First-principles data

Formula  Space group  Case  Theory  Calculated E_g [eV]
SiGe7  P-43m  +1.6% biaxial strain in the (111) plane  LDA (VWN)  0.00
rhombohedral IrNi  R3̄m  -  GGA-PBEsol  0.00